Ba2AuSi (space group R3m)
functional: r2SCAN+SOC
density of states within about 0.2 eV of the Fermi energy: 0.646 states/eV per atom
average Fermi velocity: 3.282 10⁵ m/s

Pt2SnSe6, Pb on the Sn site (PbSn) in a sheet, 1 in 4
functional: revTPSS
electron affinity (EA): 4.56 eV

(010) NbP2 surface (space group #12), 8.1 Å film
functional: HSE06
remark: doubtful: it includes the strain energy of another functional's geometry
surface energy γ: 2.04 J m⁻²

TlGeVCl6 (space group #149), Cd on the Tl site (Cd(Tl)), 25% Cd
functional: PBEsol
total magnetic moment per cell: 9 Bohr magnetons
max. atomic spin moment ms: 2.020 Bohr magnetons